Computed values

crystal	symmetry	case	method	remark	result
monoclinic ZrO2	P2_1/c	vacancy–Mg complex (v_{O}–Mg_{Zr}), charge +1, spin 1/2, on the O site with 3 Zr at a mean 2.09 Å, about C1 symmetry, nucleus: Zr with 7 O at 2.03 to 2.27 Å, 2.21 Å from the atom with the most spin	r2SCAN on HSE06 geometries	this charge is never the stable one; the isotropic part lacks core polarization; in a test radical the isotropic part was over 25% off the all-electron value	axial hyperfine parameter b of ⁹¹Zr (defined by A∥ = a + 2b) 0.37 MHz
oxygen vacancy near the GeO2/Ge(001) interface	-	interface 1, depth 0.4 Å into a-GeO2, 2 germanium neighbors	HSE	one site in one model; one charge is only metastable; this method missed its lab check	(+1/0) charge transition level above the Ge VBM -0.42 eV; E_c − E(+1/0), Ge 1.09 eV; trap energy E_T − E_V for the +1/0 transition, with respect to the a-GeO2 valence band 3.12 eV; (+1/0) charge transition level below the CBM of amorphous GeO2 2.07 eV; (0/-1) charge transition level above the Ge VBM 1.01 eV; E_c − E(0/-1), Ge -0.34 eV
gas-phase abstraction Cu(hfac)(vtms) + OH → Cu(Si(CH2)(CH3)2(CHCH2))(hfac) + H2O	-	hfac: hexafluoroacetylacetonate, vtms: vinyltrimethylsilane, SiC5H12	transition-state theory with Eckart tunneling on r2SCAN-D4//ωB97X-D3(BJ)	not checked against measurements; overstated, as the saddle lies below the reactants	log10(k_∞/cm³ molecule⁻¹ s⁻¹) at 100 °C -9.3; log10(k_∞/cm³ molecule⁻¹ s⁻¹) at 200 °C -9.7; log10(k_∞/cm³ molecule⁻¹ s⁻¹) at 300 °C -10.3; log10(k_∞/cm³ molecule⁻¹ s⁻¹) at 400 °C -10.8
the reaction SiH3CH3* → SiH2CH3* + H* on Si-terminated TaSi2(10-12) precovered with 7.9 CH3O per nm²	-	1.53 nm² cell	harmonic transition-state theory on rev-vdW-DF2	this method missed its lab check on clean surfaces' barriers; the surface itself rearranges; the layer rearranges into a lower form than its reference; an adsorbed state may be short-lived; it may split as it lands; the layer has a lower arrangement that the search missed; counts from the reactant's rearranged layer; the top may be too high, as its layer is in a higher form than the reactant's; the search may have missed a lower arrangement of the layer; may include a further rebuilding of the surface; the barrier may be far too high, as the top wasn't joined to the reactant; no saddle, as the path falls straight to the products	log₁₀ of the forward rate constant k_f (s⁻¹) at 200 °C 6.4; log₁₀ of the forward rate constant k_f (s⁻¹) at 300 °C 7.0; log₁₀ of the forward rate constant k_f (s⁻¹) at 400 °C 7.4